First-principles data

Calculations on molybdenite (moly disulfide) [No. 194] with r2SCAN yield an RMS displacement per Cartesian direction of S atoms at 0 K of 4.4 pm, an RMS displacement per Cartesian direction of S atoms at 300 K of 7.3 pm, an RMS displacement per Cartesian direction of Mo atoms at 0 K of 3.1 pm and an RMS displacement per Cartesian direction of Mo atoms at 300 K of 6.2 pm. With r2SCAN, we obtain for BaF₈PbSr₂ [No. 139] an RMS displacement per Cartesian direction of Pb atoms at 0 K of 3.4 pm and an RMS displacement per Cartesian direction of Pb atoms at 300 K of 9.2 pm. Calculations on monoclinic lithium metastannate with r2SCAN yield an RMS displacement per Cartesian direction of Li atoms at 0 K of 9.8 pm, an RMS displacement per Cartesian direction of Li atoms at 300 K of 15.2 pm, an RMS displacement per Cartesian direction of O atoms at 0 K of 5.5 pm, an RMS displacement per Cartesian direction of O atoms at 300 K of 8.3 pm, an RMS displacement per Cartesian direction of Sn atoms at 0 K of 3.2 pm and an RMS displacement per Cartesian direction of Sn atoms at 300 K of 6.8 pm. With r2SCAN, we obtain for shandite-type Co₃InS₂Sn an RMS displacement per Cartesian direction of Sn atoms at 0 K of 3.9 pm and an RMS displacement per Cartesian direction of Sn atoms at 300 K of 9.4 pm. With r2SCAN, we obtain for cadmium germanium diphosphide chalcopyrite an RMS displacement per Cartesian direction of P atoms at 0 K of 4.9 pm, an RMS displacement per Cartesian direction of P atoms at 300 K of 9.0 pm, an RMS displacement per Cartesian direction of Ge atoms at 0 K of 4.1 pm, an RMS displacement per Cartesian direction of Ge atoms at 300 K of 8.5 pm, an RMS displacement per Cartesian direction of Cd atoms at 0 K of 4.4 pm and an RMS displacement per Cartesian direction of Cd atoms at 300 K of 11.1 pm. With r2SCAN, we obtain for CdCu₂S₄Si [No. 31] an RMS displacement per Cartesian direction of Cd atoms at 0 K of 4.5 pm and an RMS displacement per Cartesian direction of Cd atoms at 300 K of 11.9 pm. With r2SCAN, we obtain for Se₃SiTl₂ [No. 2] an RMS displacement per Cartesian direction of Si atoms at 0 K of 5.1 pm, an RMS displacement per Cartesian direction of Si atoms at 300 K of 12.7 pm, an RMS displacement per Cartesian direction of Se atoms at 0 K of 5.1 pm, an RMS displacement per Cartesian direction of Se atoms at 300 K of 15.4 pm, an RMS displacement per Cartesian direction of Tl atoms at 0 K of 4.9 pm and an RMS displacement per Cartesian direction of Tl atoms at 300 K of 19.1 pm. With r2SCAN, we obtain for PKU-5 (Al4B6O15) an RMS displacement per Cartesian direction of B atoms at 0 K of 5.1 pm, an RMS displacement per Cartesian direction of B atoms at 300 K of 6.8 pm, an RMS displacement per Cartesian direction of O atoms at 0 K of 5.1 pm, an RMS displacement per Cartesian direction of O atoms at 300 K of 7.2 pm, an RMS displacement per Cartesian direction of Al atoms at 0 K of 4.2 pm and an RMS displacement per Cartesian direction of Al atoms at 300 K of 6.0 pm. With r2SCAN, we obtain for Ca2NF [Fd-3m] an RMS displacement per Cartesian direction of N atoms at 0 K of 5.8 pm, an RMS displacement per Cartesian direction of N atoms at 300 K of 8.6 pm, an RMS displacement per Cartesian direction of F atoms at 0 K of 7.9 pm, an RMS displacement per Cartesian direction of F atoms at 300 K of 14.9 pm, an RMS displacement per Cartesian direction of Ca atoms at 0 K of 4.8 pm and an RMS displacement per Cartesian direction of Ca atoms at 300 K of 8.6 pm. Calculations on wurtzite-stannite Cu₂MgS₄Si with r2SCAN yield an RMS displacement per Cartesian direction of Mg atoms at 0 K of 6.1 pm, an RMS displacement per Cartesian direction of Mg atoms at 300 K of 11.1 pm, an RMS displacement per Cartesian direction of Si atoms at 0 K of 4.8 pm, an RMS displacement per Cartesian direction of Si atoms at 300 K of 8.3 pm, an RMS displacement per Cartesian direction of S atoms at 0 K of 5.0 pm and an RMS displacement per Cartesian direction of S atoms at 300 K of 9.2 pm. Calculations on 2H-zinc monoselenide with r2SCAN yield an RMS displacement per Cartesian direction of Zn atoms at 0 K of 4.8 pm, an RMS displacement per Cartesian direction of Zn atoms at 300 K of 11.2 pm, an RMS displacement per Cartesian direction of Se atoms at 0 K of 4.2 pm and an RMS displacement per Cartesian direction of Se atoms at 300 K of 9.7 pm. With r2SCAN, we obtain for Ir₂S₄Zn [No. 227] an RMS displacement per Cartesian direction of S atoms at 0 K of 4.3 pm, an RMS displacement per Cartesian direction of S atoms at 300 K of 6.8 pm, an RMS displacement per Cartesian direction of Zn atoms at 0 K of 4.5 pm, an RMS displacement per Cartesian direction of Zn atoms at 300 K of 9.0 pm, an RMS displacement per Cartesian direction of Ir atoms at 0 K of 2.6 pm and an RMS displacement per Cartesian direction of Ir atoms at 300 K of 5.8 pm. With r2SCAN, we obtain for magnesium boronitride [No. 123] (remark: By 300 K the gap moves by over half of itself, which is too much for a theory of second order) an RMS displacement per Cartesian direction of B atoms at 0 K of 5.9 pm, an RMS displacement per Cartesian direction of B atoms at 300 K of 8.2 pm, an RMS displacement per Cartesian direction of N atoms at 0 K of 5.7 pm, an RMS displacement per Cartesian direction of N atoms at 300 K of 8.2 pm, an RMS displacement per Cartesian direction of Mg atoms at 0 K of 5.2 pm and an RMS displacement per Cartesian direction of Mg atoms at 300 K of 7.9 pm. With r2SCAN, we obtain for BaCuS₃Y [No. 63] an RMS displacement per Cartesian direction of S atoms at 0 K of 5.1 pm, an RMS displacement per Cartesian direction of S atoms at 300 K of 9.1 pm, an RMS displacement per Cartesian direction of Cu atoms at 0 K of 5.2 pm, an RMS displacement per Cartesian direction of Cu atoms at 300 K of 11.7 pm, an RMS displacement per Cartesian direction of Y atoms at 0 K of 3.9 pm and an RMS displacement per Cartesian direction of Y atoms at 300 K of 8.5 pm. Calculations on Ca3(BO3)2 [R-3c] with r2SCAN yield an RMS displacement per Cartesian direction of B atoms at 0 K of 5.4 pm, an RMS displacement per Cartesian direction of B atoms at 300 K of 8.2 pm, an RMS displacement per Cartesian direction of O atoms at 0 K of 6.0 pm, an RMS displacement per Cartesian direction of O atoms at 300 K of 9.7 pm, an RMS displacement per Cartesian direction of Ca atoms at 0 K of 4.8 pm and an RMS displacement per Cartesian direction of Ca atoms at 300 K of 8.7 pm. With r2SCAN, we obtain for scheelite zirconium orthogermanate an RMS displacement per Cartesian direction of O atoms at 0 K of 5.2 pm, an RMS displacement per Cartesian direction of O atoms at 300 K of 7.0 pm, an RMS displacement per Cartesian direction of Ge atoms at 0 K of 3.3 pm, an RMS displacement per Cartesian direction of Ge atoms at 300 K of 5.6 pm, an RMS displacement per Cartesian direction of Zr atoms at 0 K of 3.1 pm and an RMS displacement per Cartesian direction of Zr atoms at 300 K of 5.4 pm.